the transition state for diffusion of P into the Si-terminated CoSi2(111) surface, 2.0 P atoms/nm², between its most stable site on the surface and that up to 2.58 Å deep / rev-vdW-DF2 (remark: the saddle leads to a state with a displaced host atom) / lower of the two P vibrational frequencies perpendicular to the path (host atoms fixed): 318 1/cm / frozen-host vibration frequency of the phosphorus atom for the harder of its two modes transverse to the path: 368 1/cm